Simulation summary

| Compound | Space group | Method | Result |
|---|---|---|---|
| orthorhombic CaPdSi | Pnma, #62 | r²SCAN | enthalpy of formation -0.8 eV atom⁻¹ |
| triclinic MgMn4Si8O22 | P1, #1 | r2SCAN+U | theoretical smallest direct band-gap energy E_g,dir 0.80 eV |